r2SCAN+U predicts that tricalcium tungstate (No. 7) (temperature: 300) has a lattice thermal conductivity along the most conductive direction at room temperature (BTE, r2SCAN+U) of 2.60 W/(m·K), an average lattice thermal conductivity of the isotopically pure crystal at room temperature (BTE, r2SCAN+U) of 2.28 W/(m·K), a r2SCAN+U BTE 4ph share of heat-carrying phonon scattering at room temperature of 7.0 %, a r2SCAN+U BTE phonon MFP at 50% thermal conductivity accumulation at room temperature of 22.1 nm, a lattice thermal conductivity along the a axis at room temperature from the Boltzmann transport equation with r2SCAN+U of 2.59 W/(m·K) and a lattice thermal conductivity along the b axis at room temperature (BTE, r2SCAN+U) of 2.07 W/(m·K).